Computed values

Compound & Symmetry & Case & Functional & Remark & Ionization potential [eV] \\
\hline
Ge-III (100) & - & 8.9 Å film with H-terminated surfaces & DFT-PBEsol & - & 4.93 \\
Sr2SnO4 (110) & Cmce, No. 64 & 13.0 Å thin film & DFT-r2SCAN & - & 5.45 \\
K2LiInAs2 (110) & Cmce, No. 64 & 9.9 Å thin film & DFT-PBEsol & - & 3.60 \\
SrCu2Se2 (11-20) & P-3m1, No. 164 & 10.3 Å thin film & N12 & - & 3.51 \\
InI2 & - & (001) slab, approximately 11 Å thick, with Br on the outermost I sites & DFT-HSE06 & - & 6.50 \\
ScTeI & - & sulfur substituting for tellurium (S_Te) in a sheet, 1 out of 12 & DFT-r2SCAN & doubtful & 5.56 \\
UB2O6 & C2/c, No. 15 & freestanding sheet, 2 monolayers & rVV10 & - & 8.17 \\
Ti3NiS6 & R-3 & (11-20) surface, 5.8 Å film & vdW-DF2 & - & 5.51 \\